DFT results

Formula & Symmetry & System & Functional & Remark & Result & experiment \\
\hline
Pt3TeSe5 & P3m1 & ε_biax = +2.4% in the (0001) plane, all other strains zero & TPSS & - & density of states within about 0.2 eV of the Fermi level 0.336 states/eV per atom & - \\
intermetallic AuPd3Sn4 & C2/m & using the AuCu3Sn4 cell parameters & PBEsol & - & density of states within about 0.2 eV of the Fermi level 0.368 states/eV per atom & - \\
tungsten tetraboride (WB4) & Immm & ε_biax = +1.5% in the (001) plane, all other strains zero & PBEsol & - & density of states within about 0.2 eV of the Fermi level 0.085 states/eV per atom; energy relative to the unstrained cell 8.027 meV/atom; mean in-plane stress, positive in tension 9.796 GPa & - \\
PdTaNbS6 (palladium tantalum niobium sulfide) & - & free-standing 2D crystal, uniaxial Δa/a_0 = +3%, with a the shortest lattice vector & PBEsol & - & density of states within about 0.2 eV of the Fermi level 0.138 states/eV per atom; energy relative to the unstrained cell 9.325 meV/atom; uniaxial stress, positive in tension 3.052 N/m & - \\
Au6BSi2 & P-62m & - & r2SCAN & - & density of states within about 0.2 eV of the Fermi level 0.268 states/eV per atom & - \\
VNbN2 (vanadium niobium nitride) & P-6m2 & - & PBEsol & doubtful & density of states within about 0.2 eV of the Fermi level 0.151 states/eV per atom & - \\
intermetallic FePd3Cu3Al & P-4m2 & - & PBEsol & - & density of states within about 0.2 eV of the Fermi level 0.602 states/eV per atom; spin polarisation near the Fermi level -61.36 %; largest spin moment on one atom 3.077 μB & - \\
Cr4GaAlC2 & P-6m2 & -1% biaxial strain in the (0001) plane & WC & - & density of states within about 0.2 eV of the Fermi level 0.823 states/eV per atom & - \\
intermetallic MnFeCo6 & Fm-3m & using the MnFePd6 cell parameters & PW91 & - & density of states within about 0.2 eV of the Fermi level 1.596 states/eV per atom; spin polarisation near the Fermi level -78.83 %; largest spin moment on one atom 3.483 μB & - \\
nickel monoaluminide (NiAl) & Pmmn & - & PBE & - & density of states within about 0.2 eV of the Fermi level 0.634 states/eV per atom; mean Fermi velocity 4.456 10⁵ m/s & - \\
Pr2VCrO6 (praseodymium vanadium chromium oxide) & P4/mmm & - & PBE & - & density of states within about 0.2 eV of the Fermi level 1.826 states/eV per atom; spin polarisation near the Fermi level 95.83 %; largest spin moment on one atom 2.580 μB & - \\
WTiSiGe & Pmm2 & - & r2SCAN & - & density of states within about 0.2 eV of the Fermi level 0.383 states/eV per atom & - \\
intermetallic Pt2AuAg & P2/m & ε_biax = +1.5% in the (001) plane, all other strains zero & PBEsol & - & density of states within about 0.2 eV of the Fermi level 0.528 states/eV per atom; energy relative to the unstrained cell 10.53 meV/atom; mean in-plane stress, positive in tension 6.832 GPa & - \\
PtAl & P-6m2 & - & r2SCAN & - & density of states within about 0.2 eV of the Fermi level 0.237 states/eV per atom; mean Fermi velocity 10.17 10⁵ m/s & - \\
HfSi3C3Sn & Cm & - & rSCAN & - & density of states within about 0.2 eV of the Fermi level 0.237 states/eV per atom & - \\
TiNbAlC (titanium niobium aluminum carbide) & P-3m1 & - & WC & doubtful: the k-mesh, or the interpolation on it, may be too coarse & density of states within about 0.2 eV of the Fermi level 0.293 states/eV per atom & - \\
cubic ReO3 & Pm-3m & +1% uniaxial strain along [001] & PBE & doubtful & density of states within about 0.2 eV of the Fermi level 0.227 states/eV per atom & - \\
intermetallic FeIrPtNi & P2/m & - & PBEsol & not the ground state & density of states within about 0.2 eV of the Fermi level 1.087 states/eV per atom; mean Fermi velocity 3.402 10⁵ m/s; spin polarisation near the Fermi level -26.53 %; largest spin moment on one atom 2.754 μB & - \\
NbWSi4 & C2/m & +1.5% biaxial strain in the (100) plane & PBE & - & density of states within about 0.2 eV of the Fermi level 0.268 states/eV per atom; energy relative to the unstrained cell 7.848 meV/atom; mean in-plane stress, positive in tension 5.957 GPa & - \\
MgZrRuIn & P4mm & +3% uniaxial strain along [110] & WC & - & density of states within about 0.2 eV of the Fermi level 0.473 states/eV per atom; mean Fermi velocity 4.362 10⁵ m/s & - \\
ZrTa3Si4 (zirconium tantalum silicide) & Pmm2 & - & LDA & - & density of states within about 0.2 eV of the Fermi level 0.455 states/eV per atom & - \\
Hf3Co3Ge2Si & P-62m & - & PW91 & - & density of states within about 0.2 eV of the Fermi level 0.670 states/eV per atom; spin polarisation near the Fermi level 3.31 %; largest spin moment on one atom 0.193 μB & - \\
AlRu & Pm-3m & on the lattice of HfRu & PBEsol & - & density of states within about 0.2 eV of the Fermi level 1.077 states/eV per atom; mean Fermi velocity 4.323 10⁵ m/s; shear modulus (Hill average) 51.85 GPa; Young's modulus (Hill average) 123.3 GPa; elastic constant C11 125.1 GPa; elastic constant C12 36.66 GPa & unstrained AlRu (B2, Pm-3m): Young's modulus 267 GPa \\
intermetallic TaAl2 & Fm-3m & - & WC & - & density of states within about 0.2 eV of the Fermi level 1.082 states/eV per atom; mean Fermi velocity 3.585 10⁵ m/s & - \\
Ti4MoCN4 & Imm2 & - & PBE & - & density of states within about 0.2 eV of the Fermi level 0.460 states/eV per atom; shear modulus (Hill average) 168.5 GPa; Young's modulus (Hill average) 422.0 GPa & - \\
ditantalum silicide (Ta2Si) & I4/mcm & ε_biax = +1.5% in the (001) plane, all other strains zero & PBEsol & - & density of states within about 0.2 eV of the Fermi level 0.571 states/eV per atom; energy relative to the unstrained cell 11.18 meV/atom; mean in-plane stress, positive in tension 7.538 GPa & - \\
CuPt-ordered In2AsSb & - & - & MS2 & doubtful & density of states within about 0.2 eV of the Fermi level 0.022 states/eV per atom & - \\
TiSiTe & - & free-standing 2D crystal, using the ZrSiTe cell parameters & LDA & - & density of states within about 0.2 eV of the Fermi level 0.408 states/eV per atom & - \\
PbGe2SnTe5 & P3m1 & +2% equibiaxial strain in (0001) & rev-vdW-DF2 & - & density of states within about 0.2 eV of the Fermi level 0.511 states/eV per atom; energy relative to the unstrained cell 3.849 meV/atom; mean in-plane stress, positive in tension 0.975 GPa & - \\
A15 Ta3Sb & - & - & PBE & doubtful & density of states within about 0.2 eV of the Fermi level 0.376 states/eV per atom & - \\
LaFeAl2O6 (lanthanum iron aluminum oxide) & Fm-3m & - & AM05 & not the ground state; doubtful & density of states within about 0.2 eV of the Fermi level 0.227 states/eV per atom; spin polarisation near the Fermi level -60.31 % & - \\
MnFe2Pt3 & P2/m & - & PBEsol & - & density of states within about 0.2 eV of the Fermi level 0.670 states/eV per atom; spin polarisation near the Fermi level -21.51 %; largest spin moment on one atom 3.606 μB & - \\